Simulation summary

At the r2SCAN+rVV10 level, intermetallic Sr₆IrPt (space group Amm2) shows a volume-normalised absorption cross-section of a small spherical particle in water over 400–700 nm of 34 μm²/μm³ and a volume-normalised absorption cross-section of a small spherical particle in water over 700–1350 nm of 8.4 μm²/μm³.
According to DFT-HSE06, Cu2(PO4)(OH) (space group P21/c) has a maximum absolute local magnetic moment on Cu (atomic-sphere integration) of 0.79 Bohr magnetons.
According to DFT-r2SCAN, Na3LiBi2O6 (space group C2/m) has a m_h* along b of 2.2 m₀, a m_h* (⊥ bc plane) of 4.9 m₀ and a c-axis hole effective mass of 12 m₀.
According to DFT-r2SCAN, RhPtGe2 (space group Pmc21) has a number of electrons in occupied 4p states per Ge atom of 2.6 and a centre of gravity of the occupied Ge 4p states with respect to the Fermi energy of -4.20 eV.
At the DFT-r2SCAN level, intermetallic Ba₇RhAu₄ (space group Cm) shows a mean Ba Bader volume of 34.1 Å³, a mean Rh Bader volume of 40.7 Å³ and a mean Au Bader volume of 47.0 Å³.
At the DFT-r2SCAN level, potassium cyanamide (space group C2/m) shows a first-neighbor distance r(C–N) of 1.24 Å and a first-neighbor distance r(K–N) of 2.78 Å.
According to r2SCAN+U, CaCo₂Si₄O₁₂ (space group C2) has a mean Ca Bader volume of 11.2 Å³, a mean Co Bader volume of 7.7 Å³, a mean Si Bader volume of 2.8 Å³ and a mean O Bader volume of 14.4 Å³.
At the DFT-r2SCAN level, gamma-brass Ir₂Zn₁₁ shows an electronic density of states at the Fermi level N(E_F) of 0.29 per eV per atom.
According to DFT-r2SCAN, magnesium boride (MgB) (space group Fmmm) has an optical reflectivity R at 450 nm of 66 %, an optical reflectivity R at 550 nm of 65 %, an optical reflectivity R at 633 nm of 68 % and an optical reflectivity R at 650 nm of 69 %.
At the DFT-r2SCAN level, Nb2VFe5B2 (space group P4/mbm) shows a number of electrons in occupied 4d states per Nb atom of 4.2, a centre of gravity of the occupied Nb 4d states with respect to the Fermi energy of -2.98 eV, a number of electrons in occupied 3d states per V atom of 3.9, a centre of gravity of the occupied V 3d states with respect to the Fermi energy of -2.38 eV, a number of electrons in occupied 3d states per Fe atom of 6.8 and a centre of gravity of the occupied Fe 3d states with respect to the Fermi energy of -2.31 eV.
According to DFT-r2SCAN, intermetallic Fe₂NbSn (space group Fm3̄m) has an interband imaginary permittivity ε″ at 0.5 eV of 32, an interband imaginary permittivity ε″ at 0.75 eV of 24, an interband imaginary permittivity ε″ at 1 eV of 26, an interband imaginary permittivity ε″ at 1.25 eV of 25, an interband imaginary permittivity ε″ at 1.5 eV of 30 and an interband imaginary permittivity ε″ at 2 eV of 18.
At the DFT-r2SCAN level, Sc6MgAl5 (space group Cmmm) shows a compression modulus of 77 GPa.
At the DFT-r2SCAN level, intermetallic ZrW₂Fe₉ (space group R3̄m) shows a ⟨q_Bader⟩(Zr) of 1.65 e, a ⟨q_Bader⟩(W) of 0.19 e and a ⟨q_Bader⟩(Fe) of -0.23 e.
According to DFT-r2SCAN, cesium nickel sulfide (Cs₂Ni₃S₄) (space group Fmmm) has a second-order elastic constant C44 of 0.8 GPa, a second-order elastic constant C55 of 14.5 GPa and a second-order elastic constant C66 of 19.1 GPa.
At the DFT-r2SCAN level, Mg2InAl (space group P4/mmm) shows a compression modulus of 53 GPa.
At the DFT-r2SCAN level, lanthanum palladium gold germanide (La₂PdAu₃Ge₄) (space group P4̄m2) shows a number of electrons in occupied 5d states per La atom of 2.1, a centre of gravity of the occupied La 5d states with respect to the Fermi energy of -2.64 eV, a number of electrons in occupied 4f states per La atom of 0.2, a centre of gravity of the occupied La 4f states with respect to the Fermi energy of -1.94 eV, a number of electrons in occupied 4d states per Pd atom of 9.3 and a centre of gravity of the occupied Pd 4d states with respect to the Fermi energy of -3.13 eV.